Compound & Space group & Case & Theory & Remark & Result \\
\hline
monoclinic HfO2 & P2_1/c, monoclinic & F_O-Sr_Hf complex, charge -1, on the O site with 3 Hf at 2.04 to 2.14 Å, atom: Hf with 6 O at 2.04 to 2.22 Å and 1 F at 2.07 Å, 2.1 Å from the defect & r2SCAN ΔSCF & such values missed their lab check, which had only other elements; the frozen core may make Hf's shifts 10 to 20% too large & Hf 4f BE shift vs. pristine crystal 0.11 eV; Hf 4f BE shift due to initial-state effects, relative to the perfect lattice 0.08 eV; core-hole screening component of the hafnium 4f XPS chemical shift vs. the defect-free crystal 0.03 eV \\
bare a-InGaZnO4 & - & band of the symmetric C-H stretch of CH3 bonded to Al (the lower in wavenumber of 2 such; one mode per cell) at the reacting site before the step AlMe2* → AlMe* + Me* (earlier: AlMe3 monomer dissociates at its bond to Me), 1.2 nm² cell & PBEsol & not checked against measurements; one small patch, and a learned potential made the glass; rough, from few k-points & integrated IR absorption intensity per cell, summed over both in-plane polarisations 64 km/mol \\
amorphous SiO2 slab carrying 4.1 F atoms per nm² of surface & - & etch step (*O)SiF3 + NF3(g) → *ONF2 + SiF4(g) (NF3 breaking the last Si-O back bond; once the site has reacted with 1 HF), at the Si that starts bonded to F at 1.56, F at 1.57, F at 1.57 and O at 1.61 Å, whose 1.61 Å bond breaks, 1.45 nm² cell & HSE06-D3(BJ)//r2SCAN+rVV10 & not checked against measurements; one patch of a glass that a learned potential made; one site of one small amorphous model; the surface is metastable, as it has a lower form & ΔE_ads prior to reaction (< 0 when bound) -0.12 eV; relative energy of the separated products (separated reactants = 0) -0.09 eV; reaction energy from separated reactants to separated products at the most favorable site found -0.29 eV; reaction energy before product desorption (relative to isolated reactants) -0.38 eV \\
(110) surface of GaAs with one OH group bonded to each outermost gallium and one hydrogen atom to each outermost arsenic & - & band of the symmetric C-H stretch of CH3 bonded to Si (3 modes per cell) at the reacting site after the step O-H* + SiMe3(NMe2) → O-SiMe3* + HNMe2, 1.4 nm² cell & PBEsol & the product may have lower forms & mean internuclear distance r of the bonds taking part in the stretch 1.105 angstrom \\
cubic AlSb & - & H_i, charge +1, no free-carrier scattering, 1e20 defects/cm³ & PBEsol (partly with r2SCAN force constants) + T-matrix and Boltzmann transport & the same calculation in r2SCAN missed its lab check on dopants that give free carriers; the defect's scattering is probably a little low; rough, as an atom is too loosely held to be harmonic & mean phonon scattering rate at 0.5 THz due solely to defect-induced IFC changes 0.077 ns⁻¹; mean phonon scattering rate at 1 THz due solely to defect-induced IFC changes 3.6 ns⁻¹; mean phonon scattering rate at 1.5 THz due solely to defect-induced IFC changes 54 ns⁻¹; mean phonon scattering rate at 2 THz due solely to defect-induced IFC changes 31 ns⁻¹; mean phonon scattering rate at 3 THz due solely to defect-induced IFC changes 8.4 ns⁻¹ \\
Si-N cleavage reaction in silicon nitride wet etching by aqueous H2PO4⁻ (model cluster Si(NHSiH3)(NH2)2-NHSiH3) & - & 3 further explicit waters, etchant at 1 mol/L, associative path & PBE0-D3(BJ)/SMD//B3LYP-D4 & this method missed its lab check & Gibbs free energy of TS3 (Si-N bond cleavage) relative to the separated reactants at 25 °C 4.7 kJ/mol; G(product complex) − G(separated reactants) at 25 °C -30.8 kJ/mol \\
amorphous GaZnO_x (Ga/Zn = 1/1) & - & Ga atom (bonded to 4 O; 3.52 Å from the defect) at interstitial H (charge -1; as a hydroxyl; nearest metals Ga at 2.4 Å, Ga at 2.6 Å, Zn at 2.7 Å, Ga at 2.8 Å and Ga at 2.8 Å) & HSE06 on r2SCAN geometries & such values missed their lab check; a learned potential made the glass; metals trap two of the electrons & ⁷¹Ga QCC (C_Q) 12.4 MHz \\
gaseous TaClBr3 & - & name: tribromochlorotantalum & G0W0@ωB97X-D3(BJ)//ωB97X-D3(BJ) & not checked against measurements & vertical ionization energy from occupied level 1 (counted from the HOMO, degenerate levels as one) 7.3 eV; vertical ionization energy from occupied level 2 (counted from the HOMO, degenerate levels as one) 10.9 eV; vertical ionization energy from occupied level 3 (counted from the HOMO, degenerate levels as one) 11.2 eV; vertical ionization energy from occupied level 4 (counted from the HOMO, degenerate levels as one) 11.8 eV; vertical ionization energy from occupied level 5 (counted from the HOMO, degenerate levels as one) 12.1 eV; vertical ionization energy from occupied level 6 (counted from the HOMO, degenerate levels as one) 12.5 eV \\